Calculated properties

Calculations on the (111) surface of NbAu (Cmme) (ending in Nb over Au) with r2SCAN meta-GGA yield a surface formation energy of 1.75 J m⁻².

With r2SCAN+rVV10, we obtain for the (33-1) surface of Mg3TeSe2 (Cc) (ending in Mg2TeSe2 over Mg, from the bulk band edges) an electron affinity of 3.28 eV.